Simulation summary

Within hybrid DFT (HSE06), NaSrPaZrO6 (Pc) is found to have a calculated band gap of 5.42 eV.
Within DFT (r2SCAN), NbMo6S8 (P-1) (remark: the magnetic order is undecided) is found to have a maximum local magnetic moment of 0.49 Bohr magnetons, a magnetisation μ_0M of 0.04 T, an abs((N_↑ − N_↓)/(N_↑ + N_↓)) at E_F of 97 % and an energy of the lowest non-ferromagnetic order relative to the ferromagnetic state of 0.0 meV per magnetic atom.